Simulation summary

Q: What does r2SCAN give for tetragonal Sr2NiO4 (I4/mmm, No. 139) (in the ferromagnetic phase) (remark: doubtful: it includes the strain energy of another functional's geometry)?
A: The formation energy per atom is -2.2 eV per atom.

Task: estimate the PBEsol result for monoclinic Zr3RuSi3 (C2/m, No. 12).
Answer: formation energy per atom -1.0 eV per atom

Task: estimate the SevenNet-l3i5 (machine-learned potential) result for orthorhombic LiAlZr2O6 (Pmm2, No. 25).
Answer: formation energy per atom -2.8 eV per atom

Task: estimate the r2SCAN+D3(BJ) result for trigonal NbPt2Se3Te3 (P3m1, No. 156).
Answer: formation energy per atom -0.5 eV per atom

Q: What does AM05 give for triclinic AgCd2AlSe4 (P1, No. 1) (P1 ordered phase, 50% dissimilar pairs) (remark: doubtful: it includes the strain energy of another functional's geometry)?
A: The formation energy per atom is -0.5 eV per atom.

Task: estimate the r2SCAN result for MgZn7S5Se3 (P3m1).
Answer: formation energy per atom -1.0 eV per atom

Task: estimate the r2SCAN+rVV10+SOC result for monoclinic C4H10F4PbS2 (P21/c, No. 14).
Answer: formation energy per atom -0.7 eV per atom

Task: estimate the RPA@PBEsol result for tetragonal ordered CoNiGe0.5Si0.5 (P4mm, No. 99) (remark: doubtful: it includes the strain energy of another functional's geometry).
Answer: formation energy per atom -0.2 eV per atom

Task: estimate the LDA result for Hf2MoTiO8 (C222) (remark: doubtful: it includes the strain energy of another functional's geometry).
Answer: formation energy per atom -3.4 eV per atom

Q: What does SOGGA11 give for monoclinic HfNb2Si3Ge3 (C2, No. 5)?
A: The formation energy per atom is -0.5 eV per atom.

Task: estimate the r2SCAN result for La4SiSbTe2 (Imma).
Answer: formation energy per atom -1.5 eV per atom

Task: estimate the HSE06 result for Si3ZrO8 (P-42m) (remark: doubtful: it includes the strain energy of another functional's geometry).
Answer: formation energy per atom -2.7 eV per atom

Q: What does LDA give for orthorhombic Ni3Cu2Ga (Cmmm, No. 65) (remark: doubtful: it includes the strain energy of another functional's geometry)?
A: The formation energy per atom is -0.2 eV per atom.

Task: estimate the WC result for InAlB2Sb4 (I-42m) (remark: doubtful: it includes the strain energy of another functional's geometry).
Answer: formation energy per atom 0.3 eV per atom

Q: What does PBEsol give for monoclinic CuCdGaS3 (Cm, No. 8) (P1 ordered phase, 57% dissimilar pairs)?
A: The formation energy per atom is -0.6 eV per atom.

Task: estimate the r2SCAN result for cubic PtAg3 (Pm-3m, No. 221).
Answer: formation energy per atom 0.0 eV per atom